Formula; Case; Theory; Remark; Result
dried amorphous SiO2, with strained, exposed Si and 1.4 free OH per nm²; "C atom (bonded to 3 H and O; one of 4 alike) of intact adsorbed Hf(OMe)4, coverage 0.69 per nm²"; PBEsol ΔSCF on r2SCAN+rVV10 geometries; "its lab check passed, but had no case like this; one small patch, and a learned potential made the glass; the surface is metastable, as it has a lower form; at best metastable, as a reacted form is lower"; C 1s XPS binding energy referred to the vacuum level of the surface before adsorption and calibrated to a single measured peak 292.70 eV
amorphous HfO2 with 6.7 OH per nm²; "C atom (in C2F3O2; bonded to 2 O and C) of reacted CF3COOH (split into C2F3O2 (on Hf) and H (on O)), coverage 0.84 per nm²"; HSE06 ΔSCF on r2SCAN+rVV10 geometries; "its lab check passed, but had no case like this; one small patch, and a learned potential made the glass; other products may be lower; less sure, as electrons probably drifted into a level that the hole pulls down"; C 1s XPS binding energy referred to the vacuum level of the surface before adsorption and calibrated to a single measured peak 293.92 eV
clean Ru(0001); "C atom (in C4O4W; bonded to O and W; one of 2 alike) of the adsorbed product of the step W(CO)5* → W(CO)4* + CO* (earlier: W(CO)6 dissociates at its bond to CO), 0.99 nm⁻² coverage"; r2SCAN ΔSCF on r2SCAN+rVV10 geometries; "its lab check passed, but had no case like this; the product may have lower forms"; C 1s XPS peak position on a Fermi-referenced binding-energy scale calibrated with one measured line 285.72 eV